Simulation summary

ordered Hf0.5Zr0.5O2 (space group Pc, No. 7), pair made of aluminum replacing hafnium and lanthanum replacing hafnium (Al(Hf)–La(Hf)), polar orthorhombic phase, Hf and Zr in alternate (001) planes, charge -2, atom: Al with 5 O at 1.83 to 2.15 Å, part of the defect by HSE06 ΔSCF on r2SCAN geometries (remark: such values missed their lab check, which had only other elements) => Al 2p core-level shift with respect to Al_Hf in the -1 charge state -0.22 eV
amorphous In-Zn oxide (In:Zn = 1:1), O atom (bonded to 2 In and 2 Zn; 3.45 Å from the defect) at an O vacancy (charge +2; the missing O was bonded to 4 In; nearest metals In at 2.3 Å, In at 2.5 Å, In at 2.7 Å, In at 2.8 Å and Zn at 3.1 Å) by r2SCAN meta-GGA (remark: not checked against measurements; a learned potential made the glass; includes a lasting rearrangement of the glass; without the cell's charged background, about 0.2 eV higher per unit of positive charge; with the core hole its sign may differ) => initial-state oxygen 1s core-electron binding energy minus its mean value in the film without defects 0.30 eV, ΔEB(O 1s, initial state) with respect to the same site in the defect-free cell 0.03 eV
hafnium substituting for zinc at the 180-degree domain wall on (21-30) in wurtzite ZnO, IDB*, kink density 1 per 2.5 cells, wall displacement via kink migration, charge +2, wall coverage one defect per 89 Å² by r2SCAN+rVV10 => min. Hf bond length (most stable DW site) 1.97 Å, Bader partial charge of the hafnium atom at its most favorable site at the domain wall 2.62 e, minimum Hf bond length in the lower-energy domain 1.96 Å, q_Bader(Hf) in the preferred domain 2.56 e
free-standing (-111) slab of monoclinic (P21/c) Hf0.5Zr0.5O2 with 6 cation layers, Hf and Zr in alternate planes, 2×1 cell, bare, doped with 1 Si for Hf per 88 Å² cell, dopants in the second cation layer by r2SCAN on r2SCAN+rVV10 geometries (remark: the same calculation in r2SCAN+rVV10 missed its lab check) => segregation energy relative to the film center (negative = favorable) -0.017 eV per Si
bare NiAl(110) surface, ordered monolayer of the thiol C6HF5S (R-SH → RS* + ½ H2, R = pentafluorophenyl), 2.89 molecules/nm², 1 per cell by rev-vdW-DF2 (remark: this kind of calculation missed its lab check) => coating thickness t (highest atom of the surface before coating to highest atom of the monolayer, H ignored) 5.9 Å
amorphous In-Zn oxide (In:Zn = 5:1), In atom (bonded to 5 O; to 6 O without the defect; 2.65 Å from the defect) at an O vacancy (charge 0; the missing O was bonded to 4 In; nearest metals In at 1.9 Å, In at 2.3 Å, In at 2.5 Å, In at 2.7 Å and Zn at 3.1 Å) by HSE06 on r2SCAN geometries (remark: such values missed their lab check, which had only other elements; a learned potential made the glass; it may ionize in a larger cell) => ¹¹⁵In nuclear quadrupole coupling constant (C_Q) 289 MHz
a-In2O3, O atom (bonded to 4 In at 2.16 to 2.24 Å), defect-free, melt-quenched sample 7 by r2SCAN meta-GGA (remark: such values missed their lab check; a learned potential made the glass) => C_Q (e²qQ/h) of ¹⁷O 2.98 MHz, asymmetry parameter η of the electric field gradient tensor 0.69
SiF(CH3)3* → SiF(CH3)2* + CH3* on Pt(111) by harmonic transition-state theory on rev-vdW-DF2 (remark: this method missed its lab check on barriers) => log10 of the forward rate constant in s⁻¹ at 200 °C 1.2, log10 of the forward rate constant in s⁻¹ at 300 °C 3.0, log10 of the forward rate constant in s⁻¹ at 400 °C 4.3, 300 °C reverse rate constant per site at unit coverages, log10(k/s⁻¹) -5.1, common logarithm of the reaction probability per molecule striking the surface from the gas at 300 °C -8.3
AuAl2 (space group Fm-3m, No. 225), self-supporting film (orientation (100), thickness 0.5 nm), thickness 3 atomic layers, two Al-terminated surfaces, T = 300 K, I ∥ [011] by PBEsol on rescaled r2SCAN geometries (remark: not checked against measurements) => ballistic conductance per width G/W at -0.2 eV relative to the Fermi level 5.75 G₀/nm, ballistic conductance per width G/W at -0.1 eV relative to the Fermi level 6.35 G₀/nm, ballistic conductance per width G/W at +0.1 eV relative to the Fermi level 7.40 G₀/nm, ballistic conductance per width G/W at +0.2 eV relative to the Fermi level 7.12 G₀/nm
monoclinic ZrO2 (space group P21/c), Mg on Zr's site next to Nb on Zr's site, charge -2, spin 1/2, about C1 symmetry, nucleus: O with 1 Nb at 2.01 Å and 2 Zr at 2.09 to 2.14 Å, 2.01 Å from the atom with the most spin by HSE06 hybrid DFT => smallest-magnitude principal value of the ¹⁷O hyperfine tensor -2.97 MHz, intermediate-magnitude principal value of the ¹⁷O hyperfine tensor 5.80 MHz, largest-magnitude principal value of the ¹⁷O hyperfine tensor 8.40 MHz, A_iso^core(¹⁷O) 0.40 MHz
bare Cu(100), ordered monolayer of the alcohol C8H18O (R-OH → RO* + ½ H2, R = octyl), 3.94 molecules per nm², 1 per cell by BEEF-vdW on rev-vdW-DF2 geometries (remark: not checked against measurements) => average reaction energy per adsorbate (uncoated surface and gas as reference, negative = favourable) -0.67 eV, work function of the surface without the monolayer 4.73 eV
α-cristobalite SiO2(101) with 2.4 OSiMe3 and 2.4 OH per nm², reaction O-H* + WF6 → O-WF5* + HF (first ligand exchange), 1.63 nm² cell by rev-vdW-DF2//r2SCAN+rVV10 (remark: not checked against measurements) => reactant adsorption energy (negative if bound) -0.22 eV, final-state energy with the by-product desorbed, referenced to the isolated reactants 0.18 eV, ΔE from infinitely separated reactants to infinitely separated products for the best of the sites tested 0.12 eV, reaction energy from isolated reactants to adsorbed products (before desorption) -0.24 eV, gaseous product desorption energy 0.42 eV